DFT results

PBEsol on HSE06 geometries predicts that a Nb atom occupying a Mg lattice site in B1 MgO (charge +2, spin 1/2, about D4h symmetry, nucleus: Nb with 6 O at 2.00 to 2.09 Å, part of the defect and with the most spin) has an atomic spin population (Voronoi partitioning) of 0.717 electrons.

r2SCAN ΔSCF on r2SCAN+rVV10 geometries gives an N atom (bonded to 2 C and Ta, and to Ru of the surface; one of 3 alike) of intact adsorbed Ta(NMe2)5 on uncovered (0001) face of ruthenium (coverage 0.99 per nm²) (remark: not checked against measurements; at best metastable, as a reacted form is lower) a core-level N 1s binding-energy shift (relative to N bonded to 2 C and Ta in gaseous Ta(NMe2)5, a mean over 5 such atoms, after adding the adsorbate-free surface's work function) of 0.52 eV, an initial-state part of the N 1s shift (relative to N bonded to 2 C and Ta in gaseous Ta(NMe2)5, a mean over 5 such atoms, after adding the adsorbate-free surface's work function) of 2.72 eV and a final-state (screening) part of the N 1s shift (relative to N bonded to 2 C and Ta in gaseous Ta(NMe2)5, a mean over 5 such atoms, after adding the adsorbate-free surface's work function) of -2.20 eV.

DFT-HSE06 gives the Zn-H pair (Zn_Al–H_i) in α-Al2O3 (R-3c) (charge -1, spin 1/2, about C3 symmetry) (remark: this charge is never the stable one) a spin population summed over all Al atoms of 0.01 electrons, a spin population summed over all H atoms of 0.63 electrons, a spin population summed over all O atoms of 0.33 electrons and a spin population summed over all Zn atoms of 0.03 electrons.

r2SCAN ΔSCF gives a Ge atom occupying a P lattice site in cubic GaP (charge -1, atom: P with 4 Ga at 2.34 to 2.37 Å, 3.9 Å from the defect) (remark: such values missed their lab check, which had only other elements; one k-point can split like atoms by about 0.3 eV) a binding-energy shift of the P 2p photoemission peak from its position in the defect-free material of -0.34 eV, a P 2p initial-state CLS vs. defect-free bulk of -0.33 eV and a final-state term of the P 2p CLS (referenced to the defect-free bulk) of -0.01 eV.

DFT-HSE06 gives substitutional Zn on an Hf site near the amorphous HfO2/amorphous InGa3Zn2O8 interface (5.6 Å into the amorphous HfO2 from interface 2, at a site bonded to 7 O) (remark: one site in one model; a metastable level; includes a wider rearrangement of the stack; not converged with the cell's size; this method missed its lab check; includes rebonding) a vertical charge transition level above the VBM of amorphous InGa3Zn2O8 (charge -1 → -2) of 2.75 eV, an energy gained by relaxing the defect in charge state -2 from the geometry of charge state -1 of 1.62 eV and a ΔQ (-1/-2) of 8.0 amu^½ Å.

r2SCAN+rVV10 gives GaAs(110) slab, initially bare, with F surface coverage of 17.7 atoms per square nanometre (1.35 nm² cell) (remark: a rebuilt layer, which a real surface needn't reach) a mean net atomic charge (Bader) before modification, surface Ga that gains 1 added F neighbors of 0.73 e, a mean atoms-in-molecules (AIM) Bader charge after the modification for surface Ga having 1 added F in its coordination shell of 1.10 e, a dbb(Ga–As), mean over intact back bonds, before modification, surface Ga bonded to 1 added F of 2.460 Å and a final mean length of surviving Ga–As back bonds at surface Ga coordinated by 1 added F of 2.457 Å.

PBEsol on HSE06 geometries gives the F-P pair (F_O–P_Si) in hafnon (HfSiO4) (charge -1, spin 1/2, about C1 symmetry) (remark: this charge is never the stable one) a spin population summed over all F atoms of 0.03 electrons, a spin population summed over all Hf atoms of 0.09 electrons, a spin population summed over all O atoms of 0.38 electrons, a spin population summed over all P atoms of 0.46 electrons and a spin population summed over all Si atoms of 0.04 electrons.

r2SCAN+rVV10//rev-vdW-DF2 predicts that dissociation of CO from adsorbed Ir(acac)(CO)2, leaving Ir(acac)(CO)* and CO*, on Ir(111) with 11.2 Al per nm² precovered (1.61 nm² cell, acac: acetylacetonate) (remark: the same calculation in rev-vdW-DF2 missed its lab check on clean surfaces' barriers; the surface itself rearranges; the search may have missed a lower arrangement of the layer; a lower path, on which other bonds change too, may exist; DFT didn't follow the whole path) has an energy of the activated complex relative to the reactant in the gas phase of -3.73 eV.

rev-vdW-DF2//r2SCAN+rVV10 predicts that Sn(NMe2)4 adsorbed on bare bixbyite In2O3(111) (coverage 0.56 per nm², intact) (remark: not checked against measurements; a bond of the surface opens) has an energy of adsorption, negative when adsorption is favorable of -2.49 eV.

DD-r2SCAN gives Mg on Al's site next to Zn on Al's site in wurtzite AlN (P63mc) (in its lowest form at each charge) (remark: not checked against measurements) a relaxation volume in charge state 0 of 9.2 Å³, a strain derivative of the formation energy in charge state 0 under tensile biaxial strain in the (001) plane of -232 meV/%, a strain derivative of the defect formation energy for uniaxial stress along [100] (tensile strain positive), charge state 0, minimum over defect orientations of -118 meV/% and a rate of change of the formation energy with uniaxial-stress tensile strain along [100], q = 0, highest value over orientations of -65 meV/%.

LAK on r2SCAN geometries predicts that an H atom (neighbours Zn at 1.64 Å (which has 4 O), In at 1.83 Å (4 O); nearest O at 2.55 and 2.57 Å) at interstitial H (charge -1; as H on metal; nearest metals Zn at 1.6 Å, In at 1.8 Å, Zn at 2.3 Å, Zn at 3.3 Å and In at 3.4 Å) in a-In-Zn-O (cation ratio In:Zn = 1:2) (remark: such values missed their lab check, which had only other elements; a learned potential made the glass; usually not the lowest form at this charge) has a nuclear quadrupole coupling constant C_Q of ²H of 0.061 MHz and an electric field gradient asymmetry parameter of 0.48.

DFT-HSE06 gives the W-vacancy pair (W_In–V_Zn) in InGaZnO4 (P2/m) (with its cations ordered, on the In site with 6 O neighbours at a mean 2.19 Å, net spin 0 μB at charge +1 and 1 μB at charge 0) a donor level (+/0) above Ev of 2.77 eV and a donor level (+/0) below Ec of 0.25 eV.

HSE06 ΔSCF on r2SCAN geometries gives the Mg-Y pair (Mg_Hf–Y_Hf) in monoclinic HfO2 (charge -1, atom: Y with 7 O at 2.17 to 2.85 Å, part of the defect) (remark: such values missed their lab check, which had only other elements) a ΔEB(Y 3d) relative to Y_Hf (q = -1) of 0.36 eV.

harmonic transition-state theory on r2SCAN+rVV10//rev-vdW-DF2 predicts that the dissociation of adsorbed Ru(CO)5 into adsorbed Ru(CO)4 and CO on Al-terminated RuAl(100) with 22.3 preadsorbed Ru atoms per nm² (1.61 nm² cell) (remark: the same calculation in rev-vdW-DF2 missed its lab check on clean surfaces' barriers; the program warned about an electronic state; an adsorbed state may be short-lived; it may split as it lands; the search may have missed a lower arrangement of the layer; no saddle was found on the path; may be too fast, as any rise to the separated fragments isn't counted) has a base-10 logarithm of the forward reaction rate constant in s⁻¹ at 200 °C of 12.3, a base-10 logarithm of the forward reaction rate constant in s⁻¹ at 300 °C of 12.4 and a base-10 logarithm of the forward reaction rate constant in s⁻¹ at 400 °C of 12.5.

RPBE//rev-vdW-DF2 gives the elementary step Si2Cl6* → SiCl2SiCl3* + Cl* on the Cl-precovered (7.4 per nm²) Si-terminated Mo3Si(110) surface (1.35 nm² cell) (remark: the barrier may be too high, as the path starts above the reactants' lowest state; the layer rearranges into a higher form than its reference, and a lower one may exist; the reactant is unbound in this method, so this means little) an intrinsic activation energy of the surface step, from the adsorbed reactant of 3.68 eV.

HSE06+D3(BJ) gives V_O near the a-SiO2/1L-MoS2 interface (7.3 Å into the amorphous SiO2 from interface 2, at a site bonded to 2 Si) (remark: one site in one model; not converged with the cell's size; this method missed its lab check) a trap level Et(+2/0) measured from EV of the MoS2 monolayer of 0.10 eV, an adiabatic (+2/0) trap level below the monolayer MoS2 conduction band of 2.02 eV, a defect level (+2/0) above EV of a-SiO2 of 2.83 eV and an energy from the +2/0 transition level up to the amorphous SiO2 CBM of 4.64 eV.